formula; system; method; Hirshfeld charge on the Ge atom [e]; Hirshfeld charge on each lone H on the central Ge [e]; Hirshfeld charge on the methyl ligand [e]
gaseous GeH2Me⁺; singlet, cation of: dihydrido(methyl)germanium; ωB97X-D3(BJ); 0.79; 0.03; 0.15